DFT results

Formula & Symmetry & Case & Theory & Remark & Activation energy for Si-vacancy-mediated diffusion at equilibrium under Ti-rich conditions, referenced to the most stable site [eV] & Equilibrium activation energy Q for diffusion via Si vacancies in the Si-rich limit, measured from its lowest-energy site [eV] \\
\hline
TiSi$_{2}$ & Cmcm, #63 & Li dissolved, rich limits set by the pure elements or spontaneous vacancies, ignoring other compounds & optB86b-vdW on r2SCAN geometries & the same calculation in r2SCAN missed its lab check & 0.82 & 1.67 \\